Calculated properties

At the PBE+D3(BJ) level, SnNbS2Se2 [No. 10] shows a volume of 22.5 Å³/atom.